Compound & System & Theory & Remark & Arrhenius activation energy of desorption of the gaseous product (250 °C) [eV] & Log10 of the prefactor of desorption of the gaseous product in s⁻¹ (250 °C) & Log10 of the rate constant of desorption of the gaseous product in s⁻¹ (250 °C) \\
\hline
methylated amorphous SiO2 with 2.8 Si-CH3/nm² and 1.4 OH/nm² (model of SiOCH) & reaction O-H* + Hf(NMe2)4 → O-Hf(NMe2)3* + HNMe2 (Hf(NMe2)4 = tetrakis(dimethylamido)hafnium) at a full inhibitor layer of acetic acid (bound by AcOH + OH* → C2H3O2* + H2O; 0.7 per nm²), 10 Pa gas pressure, 1.45 nm² cell & transition-state theory on r2SCAN+rVV10 & not checked against measurements; one patch of a glass that a learned potential made; the slab may have a lower form; with estimated vibrations & 0.63 & 17.7 & 11.6 \\